Within r2SCAN+rVV10, the band of the bend of OH bonded to Hf (mixed with the Hf-O stretch of OH bonded to Hf; torsion of OH bonded to Si; one mode per cell) at the reacting site after the step Hf-O-H* + InMe3 → Hf-O-InMe2* + CH4 (earlier: HfCl4 binds at O-H and loses Cl as HCl, then H2O replaces the grafted group's Cl with OH, releasing HCl (three times)) on hydroxylated α-cristobalite SiO2(101) (single silanols, 4.9 OH/nm²) (cell covering 1.6 square nanometres) (remark: not checked against measurements; the product may have lower forms) is found to have an infrared intensity I⊥ (per cell, field perpendicular to the surface plane) of 5.1 km/mol. The band of the symmetric N-H stretch of weakly hydrogen-bonded NH2 bonded to Si (one mode per cell) at the reacting site after the step N-H* + N-Hf(NH2)3* → (N)2Hf(NH2)2* + NH3 (earlier: HfCl4 binds at N-H and loses Cl as HCl, then NH3 replaces the grafted group's Cl with NH2, releasing HCl (three times)) on β-Si3N4(0001) with 6.0 NH2/nm² and 6.0 NH/nm² (cell covering 1.5 square nanometres) was studied in rev-vdW-DF2 (remark: not checked against measurements; the product may have lower forms), where its infrared intensity I⊥ (per cell, field perpendicular to the surface plane) equals 0.9 km/mol. The band of the C-H stretch of CH2 bonded to C and Ru (the lower in wavenumber of 2 such; one mode per cell) at the reacting site after the step Pt(MeCp)Me3 → C9H15Pt* + H* (Pt(MeCp)Me3 dissociates at a C-H bond of the ring's methyl) on Ru(0001)-(2×2)-O (hcp hollow, 1/4 ML) (cell covering 1.0 square nanometres) was studied in r2SCAN+rVV10 (remark: not checked against measurements; the product may have lower forms), where its infrared intensity I⊥ (per cell, field perpendicular to the surface plane) equals 0.4 km/mol. Within PBEsol, the band of the Hf-O stretch of OH bonded to Hf and In (mixed with the symmetric In-C stretch of CH3 bonded to In; In-O stretch of OH bonded to Hf and In; one mode per cell) at the reacting site after the step O-H* + InMe3 → O-InMe2* + CH4 on hydroxylated monoclinic HfO2(-111) with terminal and bridging OH densities of 2.3 and 2.3 nm⁻² respectively (cell covering 1.3 square nanometres) (remark: not checked against measurements; another conformer than in r2SCAN+rVV10; noisy force constants; the product may have lower forms; less sure, as it couples to atoms that were held) is found to have an infrared intensity I⊥ (per cell, field perpendicular to the surface plane) of 0.7 km/mol. Within PBEsol, the band of the antisymmetric C-H stretch of CH3 bonded to Si (6 modes per cell) at the reacting site after the step Si-H* + SiMe3(NMe2) → Si-SiMe3* + HNMe2 on Si(111), with one H on each top Si atom (1.2 nm² cell) (remark: not checked against measurements; the product may have lower forms) is found to have an infrared intensity I⊥ (per cell, field perpendicular to the surface plane) of 8.0 km/mol. The band of the C-H stretch of CH3 bonded to N (mixed with the antisymmetric C-H stretch of CH3 bonded to N; the 2nd highest in wavenumber of 3 such; 5 modes per cell) at the reacting site after the step O-H* + Hf(NMe2)4 → O-Hf(NMe2)3* + HNMe2 on MgO(111) hydroxylated to 13.1 bridging OH per nm² (cell covering 0.9 square nanometres) was studied in PBEsol (remark: not checked against measurements; the product may have lower forms), where its infrared intensity I⊥ (per cell, field perpendicular to the surface plane) equals 160 km/mol. The band of the C-H stretch of CH3 bonded to N (one mode per cell) at the reacting site after the step O-H* + Hf(NMe2)4 → O-Hf(NMe2)3* + HNMe2 on 4H-SiC(0001) surface with each topmost Si atom terminated by one OH group (cell covering 1.0 square nanometres) was studied in rev-vdW-DF2 (remark: not checked against measurements; an idealized termination; the product may have lower forms), where its infrared intensity I⊥ (per cell, field perpendicular to the surface plane) equals 0.7 km/mol. Within rev-vdW-DF2, the band of the Mo-O stretch of O bonded to Mo and Ti (mixed with the symmetric Mo-O stretch of O bonded to Mo and two Ti; one mode per cell) at the reacting site after the step MoO2Cl2 → MoO2Cl* + Cl* on bare rutile TiO2(110) (cell covering 1.1 square nanometres) (remark: not checked against measurements; the product may have lower forms) is found to have an infrared intensity I⊥ (per cell, field perpendicular to the surface plane) of 56 km/mol. The band of the Si-O stretch of O bonded to Hf and Si (mixed with the Hf-O stretch of O bonded to Hf and Si; one mode per cell) at the reacting site after the step O-H* + HfCl4 → O-HfCl3* + HCl on Si0.5Ge0.5(100), with OH on each dimer's Si and H on its Ge, on alternate sides of the row (cell covering 1.2 square nanometres) was studied in rev-vdW-DF2 (remark: not checked against measurements; one random arrangement of the alloy; the product may have lower forms), where its infrared intensity I⊥ (per cell, field perpendicular to the surface plane) equals 270 km/mol. The band of the in-plane vibration of H bonded to three Rh (the higher in wavenumber of 2 such; one mode per cell) at the reacting site before the step NMe2* + H* → HNMe2 (earlier: HNMe2 dissociates at a bond to H) on bare Rh(111) surface (cell covering 1.0 square nanometres) was studied in rev-vdW-DF2 (remark: not checked against measurements), where its infrared intensity I⊥ (per cell, field perpendicular to the surface plane) equals 0.2 km/mol. Within PBEsol, the band of the O-H stretch of weakly hydrogen-bonded OH bonded to two Al (the higher in wavenumber of 2 such; 2 modes per cell) at the reacting site after the step Ru(chd)(CO)3 → Ru(chd)(CO)2* + CO (chd = 1,3-cyclohexadiene) on hydroxyl-covered (0001) face of alpha-Al2O3 with 15.3 bridged OH groups/nm² (cell covering 1.4 square nanometres) (remark: not checked against measurements; the product may have lower forms) is found to have an infrared intensity I⊥ (per cell, field perpendicular to the surface plane) of 63 km/mol. The band of the O-H stretch of weakly hydrogen-bonded OH bonded to two Zn (one mode per cell) at the reacting site after the step O-AlCl2* + H2O → O-AlCl(OH)* + HCl (earlier: AlCl3 monomer binds at O-H and loses Cl as HCl) on amorphous InGaZnO4 with a surface OH density of 6.9 nm⁻² (cell covering 1.2 square nanometres) was studied in PBEsol (remark: not checked against measurements; one small patch, and a learned potential made the glass; the product may have lower forms), where its infrared intensity I⊥ (per cell, field perpendicular to the surface plane) equals 16 km/mol. Within r2SCAN+rVV10, the band of the symmetric Ir-Si stretch of SiH bonded to three Ir (mixed with the bend of IrH bonded to 9 Ir and Si; 2 modes per cell) at the reacting site after the step SiH2Cl* → SiH2* + Cl* (earlier: SiH2Cl2 dissociates at its bond to Cl) on bare Ir(111) surface (cell covering 1.0 square nanometres) (remark: not checked against measurements; one H had left the Si atom beforehand, which the equation doesn't show; the product may have lower forms) is found to have an infrared intensity I⊥ (per cell, field perpendicular to the surface plane) of 4.1 km/mol. The band of the rock of CH2 bonded to C and Ru (mixed with the rock of CH3 bonded to C; C-C stretch of CH3 bonded to C; the higher in wavenumber of 2 such; one mode per cell) at the reacting site after the step Ru(dmbd)(CO)3 → Ru(dmbd)(CO)2* + CO* (dmbd = 2,3-dimethylbutadiene) on bare W(110) surface (cell covering 1.1 square nanometres) was studied in PBEsol (remark: not checked against measurements; the product may have lower forms), where its infrared intensity I⊥ (per cell, field perpendicular to the surface plane) equals 0.3 km/mol. Within PBEsol, the band of the S-H stretch of weakly hydrogen-bonded SH bonded to Zn (one mode per cell) on zincblende ZnS(110) surface with one H2S adsorbed per surface Zn atom and 1/3 of the molecules dissociated to SH + H (cell covering 1.2 square nanometres) (remark: not checked against measurements; rough, from few k-points) is found to have a sum of the two in-plane components of the infrared intensity per cell of 640 km/mol. Within r2SCAN+rVV10, the band of the scissor of NH2 bonded to Mo and N (one mode per cell) at the reacting site after the step N2H4 → NHNH2* + H* (N2H4 dissociates at a bond to H) on bare Mo(110) surface (cell covering 1.1 square nanometres) (remark: not checked against measurements; the product may have lower forms) is found to have an infrared intensity I⊥ (per cell, field perpendicular to the surface plane) of 21 km/mol.